First-principles data

Q: What does HSE06 hybrid DFT give for triclinic WSeBr₂I₂ (P1, #1) (remark: doubtful)?
A: The harmonic average of the effective mass of holes over crystal directions is 1.348 m₀.

Q: What does AK13 give for monoclinic InSiTe₃ (C2/m, #12)?
A: The harmonic average of the effective mass of holes over crystal directions is 0.599 m₀.

Task: estimate the rMS-RPBEl result for K2NiF4-type Ca₂SiO₄ (I4/mmm, #139) (pressure: 16 GPa).
Answer: harmonic average of the effective mass of holes over crystal directions 1.045 m₀

Q: What does DFT-LDA give for a freestanding sheet of AgAs₂BiSe₆ (using the AgP₂BiSe₆ cell parameters)?
A: The harmonic average of the effective mass of holes over crystal directions is 0.197 m₀.

Task: estimate the SCAN result for hexagonal TiSiC₂ (P6₃mc, #186).
Answer: harmonic average of the effective mass of holes over crystal directions 0.694 m₀

Q: What does DFT (PBEsol) give for tetragonal InAuMg₂S₄ (I4̄2m, #121) ((001) plane strained biaxially by +1%)?
A: The harmonic average of the effective mass of holes over crystal directions is 0.440 m₀, the elastic strain energy is 0.706 meV/atom and the ⟨σ_∥⟩ (tension positive) is 0.505 GPa.

Q: What does r2SCAN meta-GGA give for monoclinic Ga₂CuLiSe₂S₂ (C2, #5)?
A: The harmonic average of the effective mass of holes over crystal directions is 0.709 m₀.

Q: What does r2SCAN meta-GGA give for Ga2BPAs2 (Imm2) (+3% biaxial strain in the (001) plane, other dimensions held)?
A: The harmonic average of the effective mass of holes over crystal directions is 0.167 m₀, the elastic strain energy is 20.96 meV/atom and the ⟨σ_∥⟩ (tension positive) is 5.645 GPa.

Task: estimate the rVV10 result for POF (P21) (+3.6% uniaxial strain along [001]) (remark: doubtful).
Answer: harmonic average of the effective mass of holes over crystal directions 1.237 m₀

Q: What does r2SCAN meta-GGA give for rhombohedral V₂NbTaPbO₁₁ (R3m, #160) (ε_biax = +2% in the (0001) plane, all other strains zero) (remark: doubtful)?
A: The harmonic average of the effective mass of holes over crystal directions is 2.167 m₀.

Task: estimate the mTASK result for cubic PtHfSr₂O₆ (Fm3̄m, #225) (remark: doubtful).
Answer: harmonic average of the effective mass of holes over crystal directions 1.673 m₀

Q: What does HSE06+D3 give for monoclinic C₂N₄O₄Se₃ (C2/c, #15) (remark: doubtful)?
A: The harmonic average of the effective mass of holes over crystal directions is 3.820 m₀.

Q: What does r2SCAN meta-GGA give for NaLiZnS2 (P3m1) (-0.75% biaxial strain in the (0001) plane)?
A: The harmonic average of the effective mass of holes over crystal directions is 0.790 m₀, the elastic strain energy is 0.779 meV/atom and the ⟨σ_∥⟩ (tension positive) is -0.923 GPa.

Q: What does HSE06 hybrid DFT give for hexagonal BaHOBr (P6₃mc, #186) (using the SrHOBr cell parameters) (remark: doubtful)?
A: The harmonic average of the effective mass of holes over crystal directions is 2.506 m₀.

Task: estimate the r2SCAN meta-GGA result for defect chalcopyrite HgGa2Se4 (I-4) (+3% uniaxial strain along [001]).
Answer: harmonic average of the effective mass of holes over crystal directions 0.294 m₀, elastic strain energy 2.261 meV/atom and σ (uniaxial, tension positive) 0.990 GPa

Q: What does mBJ give for tetragonal NbRb₃O₄ (I4̄2m, #121)?
A: The harmonic average of the effective mass of holes over crystal directions is 5.385 m₀.